β-Zr2N2S, point defect Cl_S, sublattice concentration 1/6 / MACE-MPA-0+D3(BJ) (machine-learned potential) / ΔE_sub: 0.34 eV
(001) SnF2 surface (P4_12_12), film thickness 10.6 Å / r2SCAN (remark: doubtful: it includes the strain energy of another functional's geometry) / γ_surf: 0.15 J m⁻²